Q: What does hybrid DFT (HSE06) give for Ba2FeAuN (P4/mmm)?
A: The net moment is 0.52 μB per atom.

Q: What does HSE06+D3(BJ) give for VSn2S5Se (P3m1, #156)?
A: The net moment is 0.11 μB per atom.